Computed values

Task: estimate the r2SCAN meta-GGA result for Pt₂RhSi (platinum rhodium silicide) (space group C2/m, no. 12).
Answer: σ_abs/V for a small spherical nanoparticle in water at λ = 400–700 nm 12 μm²/μm³ and σ_abs/V for a small spherical nanoparticle in water at λ = 700–1350 nm 3.7 μm²/μm³

Q: What does r2SCAN meta-GGA give for Sr₂Rh₂As₂N (space group C2/m, no. 12)?
A: The σ_abs/V for a small spherical nanoparticle in water at λ = 400–700 nm is 22 μm²/μm³ and the σ_abs/V for a small spherical nanoparticle in water at λ = 700–1350 nm is 6.9 μm²/μm³.

Q: What does r2SCAN meta-GGA give for Y3Pt7Au2 (space group R-3m)?
A: The σ_abs/V for a small spherical nanoparticle in water at λ = 400–700 nm is 14 μm²/μm³ and the σ_abs/V for a small spherical nanoparticle in water at λ = 700–1350 nm is 4.4 μm²/μm³.

Task: estimate the r2SCAN meta-GGA result for Sc3Ni2Ge3 (space group Cmcm).
Answer: σ_abs/V for a small spherical nanoparticle in water at λ = 400–700 nm 14 μm²/μm³ and σ_abs/V for a small spherical nanoparticle in water at λ = 700–1350 nm 5.9 μm²/μm³

Task: estimate the r2SCAN meta-GGA result for Mg2AgGa3 (space group Pmm2).
Answer: σ_abs/V for a small spherical nanoparticle in water at λ = 400–700 nm 8.4 μm²/μm³ and σ_abs/V for a small spherical nanoparticle in water at λ = 700–1350 nm 2.0 μm²/μm³

Q: What does r2SCAN meta-GGA give for fcc nickel?
A: The σ_abs/V for a small spherical nanoparticle in water at λ = 400–700 nm is 13 μm²/μm³ and the σ_abs/V for a small spherical nanoparticle in water at λ = 700–1350 nm is 3.5 μm²/μm³.

Q: What does r2SCAN meta-GGA give for BaIrPdGe₂ (barium iridium palladium germanide) (space group I4̄m2, no. 119)?
A: The σ_abs/V for a small spherical nanoparticle in water at λ = 400–700 nm is 22 μm²/μm³ and the σ_abs/V for a small spherical nanoparticle in water at λ = 700–1350 nm is 6.6 μm²/μm³.

Q: What does r2SCAN meta-GGA give for Pt2Ge3 (space group P63/mmc)?
A: The σ_abs/V for a small spherical nanoparticle in water at λ = 400–700 nm is 13 μm²/μm³ and the σ_abs/V for a small spherical nanoparticle in water at λ = 700–1350 nm is 4.4 μm²/μm³.

Task: estimate the r2SCAN+rVV10 result for Ba₂SrSnO (barium strontium tin oxide) (space group Imma, no. 74).
Answer: σ_abs/V for a small spherical nanoparticle in water at λ = 400–700 nm 17 μm²/μm³ and σ_abs/V for a small spherical nanoparticle in water at λ = 700–1350 nm 5.2 μm²/μm³

Q: What does r2SCAN meta-GGA give for Mg4IrPd3 (space group P4/mmm)?
A: The σ_abs/V for a small spherical nanoparticle in water at λ = 400–700 nm is 25 μm²/μm³ and the σ_abs/V for a small spherical nanoparticle in water at λ = 700–1350 nm is 4.4 μm²/μm³.

Q: What does r2SCAN meta-GGA give for ZrFe2P2 (space group P-3m1)?
A: The σ_abs/V for a small spherical nanoparticle in water at λ = 400–700 nm is 15 μm²/μm³ and the σ_abs/V for a small spherical nanoparticle in water at λ = 700–1350 nm is 5.7 μm²/μm³.

Q: What does r2SCAN+rVV10 give for Sr2C2At (space group C2/c)?
A: The σ_abs/V for a small spherical nanoparticle in water at λ = 400–700 nm is 12 μm²/μm³ and the σ_abs/V for a small spherical nanoparticle in water at λ = 700–1350 nm is 17 μm²/μm³.

Task: estimate the r2SCAN meta-GGA result for CoInSb (space group F-43m).
Answer: σ_abs/V for a small spherical nanoparticle in water at λ = 400–700 nm 14 μm²/μm³ and σ_abs/V for a small spherical nanoparticle in water at λ = 700–1350 nm 6.2 μm²/μm³

Q: What does r2SCAN meta-GGA give for the La-Ag-In compound La₃AgIn₁₂ (space group P4/mmm, no. 123)?
A: The σ_abs/V for a small spherical nanoparticle in water at λ = 400–700 nm is 13 μm²/μm³ and the σ_abs/V for a small spherical nanoparticle in water at λ = 700–1350 nm is 2.7 μm²/μm³.

Task: estimate the r2SCAN meta-GGA result for the Pt-Au-Zn compound Pt₅AuZn₄ (space group P4/mmm, no. 123).
Answer: σ_abs/V for a small spherical nanoparticle in water at λ = 400–700 nm 20 μm²/μm³ and σ_abs/V for a small spherical nanoparticle in water at λ = 700–1350 nm 5.2 μm²/μm³

Q: What does r2SCAN meta-GGA give for Pd2PtCu5 (space group I4/mmm)?
A: The σ_abs/V for a small spherical nanoparticle in water at λ = 400–700 nm is 19 μm²/μm³ and the σ_abs/V for a small spherical nanoparticle in water at λ = 700–1350 nm is 4.1 μm²/μm³.